HSE06 (relaxed in HSE06) + transition-state theory with r²SCAN prefactors run on O-site vacancy in a low-density amorphous InGaZnO4 model (5.24 g/cm³), mean over samples (remark: a learned potential made the glass; not checked against measurements) finished: Arrhenius activation energy of the defect diffusivity (q = +2, 100–400 °C) = 1.67 eV